Simulation summary

GaAlN2 [P3m1], -2% biaxial strain in the (0001) plane by PBE => a-axis lattice constant 3.110 Å, c 10.38 Å, D$_{calc}$ 4.767 g/cc, ⟨d$_{NN}$⟩ 1.909 Å, shortest Al–neighbor distance in the first coordination shell 1.896 Å, longest center-to-vertex distance in the Al coordination polyhedron 1.905 Å
orthorhombic SnZrPb$_{2}$O$_{6}$ [No. 38], at 9 GPa by r2SCAN => a-axis lattice constant 8.073 Å, lattice parameter b 5.768 Å, c 5.793 Å, D$_{calc}$ 8.867 g/cc, ⟨d$_{NN}$⟩ 2.086 Å, shortest O–neighbor distance in the first coordination shell 1.993 Å